Computed values

1. LiH (space group Fm-3m): GGA-PBE highest Gamma-point phonon wavenumber of the calculated cell 1036 cm⁻¹
2. Li8S3O (space group #221): r²SCAN highest Gamma-point phonon wavenumber of the calculated cell 583.1 cm⁻¹
3. Pb3CdSn2Te4Se2 (space group Cmmm): PET-OMat-S (machine-learned potential) highest Gamma-point phonon wavenumber of the calculated cell 107.8 cm⁻¹
4. GaAlAsP (space group I212121): r²SCAN highest Gamma-point phonon wavenumber of the calculated cell 432.3 cm⁻¹, ΔH_mix relative to GaAlP2 (P-4m2) and GaAlAs2 (P-4m2) 3.285 meV/atom
5. SnGeSc4Te8 (space group #21): PET-MAD-S 1.6 (machine-learned potential) highest Gamma-point phonon wavenumber of the calculated cell 241.6 cm⁻¹
6. rock-salt CsH: GGA-PBEsol highest Gamma-point phonon wavenumber of the calculated cell 488.3 cm⁻¹
7. Pt2GeSi (space group Pmn21): PET-MAD-S 1.6 (machine-learned potential) highest Gamma-point phonon wavenumber of the calculated cell 373.1 cm⁻¹
8. Ca6SnGeO2 (space group #225): GGA-PBEsol highest Gamma-point phonon wavenumber of the calculated cell 368.5 cm⁻¹, ΔH_mix relative to Ca3SnO (Pm-3m) and Ca3GeO (Pm-3m) 4.449 meV/atom
9. YScAl2N4 (space group #47): PET-OMAD-S (machine-learned potential) highest Gamma-point phonon wavenumber of the calculated cell 723.2 cm⁻¹
10. CsRbSnI6 (space group #216): GGA-PBEsol highest Gamma-point phonon wavenumber of the calculated cell 159.7 cm⁻¹
11. BaCa3Ti4O12 (space group #229): SevenNet-0 (machine-learned potential) highest Gamma-point phonon wavenumber of the calculated cell 785.3 cm⁻¹
12. TaNbP2 (space group Pc): r²SCAN highest Gamma-point phonon wavenumber of the calculated cell 402.4 cm⁻¹